First-principles data

Within RPBE//r2SCAN+rVV10, a neutral Ga atom on In's site in mixed-dimer (2×4) reconstruction of clean InP(001) (periodic surface cell, 2.77 nm²) (remark: r2SCAN+rVV10 missed its lab check) is found to have an E_seg (layer 6 → top layer), negative if favorable of 0.30 eV, a segregation energy from the sixth atomic layer to the second atomic layer (a fourfold site next to one cation) (negative if favourable) of 0.11 eV, a segregation energy from the sixth atomic layer to the second atomic layer (a fourfold site next to two cations) (negative if favourable) of 0.18 eV, a segregation energy from the sixth atomic layer to the second atomic layer (a threefold site next to one cation) (negative if favourable) of 0.13 eV and an E_seg, 6th → 4th layer (negative if favorable) of -0.05 eV. Within HSE06-D3(BJ)//r2SCAN+rVV10, a neutral In atom on Al's site in clean AlN(10-10) surface (periodic surface cell, 1.23 nm²) (remark: r2SCAN+rVV10 missed its lab check) is found to have an E_seg (layer 6 → top layer), negative if favorable of -0.69 eV, an E_seg(6→2), negative = favourable of 0.06 eV, a segregation energy, 6th atomic layer → 3rd atomic layer (negative = favourable) of -0.15 eV and an E_seg, 6th → 4th layer (negative if favorable) of -0.02 eV. Within rev-vdW-DF2//r2SCAN+rVV10, a neutral C atom on Si's site in H-covered Si(110) (1.25 nm² cell) (remark: r2SCAN+rVV10 missed its lab check) is found to have an E_seg (layer 6 → top layer), negative if favorable of -1.15 eV, an E_seg(6→2), negative = favourable of -0.41 eV, a segregation energy, 6th atomic layer → 3rd atomic layer (negative = favourable) of -0.10 eV and an E_seg, 6th → 4th layer (negative if favorable) of -0.04 eV. Within r2SCAN+rVV10, a neutral Sn atom on Ge's site in hydrogen-passivated germanium (110) surface (periodic surface cell, 1.36 nm²) (remark: this method missed its lab check) is found to have an E_seg (layer 6 → top layer), negative if favorable of 0.04 eV, an E_seg(6→2), negative = favourable of -0.05 eV, a segregation energy, 6th atomic layer → 3rd atomic layer (negative = favourable) of -0.01 eV and an E_seg, 6th → 4th layer (negative if favorable) of -0.01 eV. A neutral Mg atom on In's site in clean InN(10-10) surface (periodic surface cell, 1.61 nm²) was studied in rev-vdW-DF2//r2SCAN+rVV10 (remark: r2SCAN+rVV10 missed its lab check; may include the trapping of the dopant's carrier), where its E_seg (layer 6 → top layer), negative if favorable equals -0.55 eV, its E_seg(6→2), negative = favourable equals 0.08 eV, its segregation energy, 6th atomic layer → 3rd atomic layer (negative = favourable) equals -0.11 eV and its E_seg, 6th → 4th layer (negative if favorable) equals 0.09 eV. Within rev-vdW-DF2//r2SCAN+rVV10, a neutral In atom on Ga's site in clean GaAs(110) surface (periodic surface cell, 1.35 nm²) (remark: r2SCAN+rVV10 missed its lab check) is found to have an E_seg (layer 6 → top layer), negative if favorable of -0.22 eV, an E_seg(6→2), negative = favourable of -0.13 eV, a segregation energy, 6th atomic layer → 3rd atomic layer (negative = favourable) of -0.01 eV and an E_seg, 6th → 4th layer (negative if favorable) of -0.01 eV. Within RPBE//r2SCAN+rVV10, a neutral P atom on Ge's site in hydrogen-passivated germanium (110) surface (periodic surface cell, 1.36 nm²) (remark: r2SCAN+rVV10 missed its lab check) is found to have an E_seg (layer 6 → top layer), negative if favorable of 0.09 eV, an E_seg(6→2), negative = favourable of 0.13 eV, a segregation energy, 6th atomic layer → 3rd atomic layer (negative = favourable) of 0.04 eV, an E_seg, 6th → 4th layer (negative if favorable) of 0.00 eV and a segregation energy from the sixth atomic layer to the top atomic layer, with that site's H gone to the gas as ½ H2 (negative if favourable) of -1.13 eV. A neutral Sb atom on Si's site in H:Si(110) surface (slab area 1.25 nm² per cell) was studied in RPBE//r2SCAN+rVV10 (remark: r2SCAN+rVV10 missed its lab check), where its segregation energy from the sixth atomic layer to the top atomic layer (negative if favourable) equals 0.48 eV, its segregation energy from the sixth atomic layer to the second atomic layer (negative if favourable) equals 0.08 eV, its segregation energy from the sixth atomic layer to the third atomic layer (negative if favourable) equals 0.02 eV, its segregation energy from the sixth atomic layer to the fourth atomic layer (negative if favourable) equals -0.01 eV and its segregation energy from the sixth atomic layer to the top atomic layer, with that site's H gone to the gas as ½ H2 (negative if favourable) equals -1.28 eV.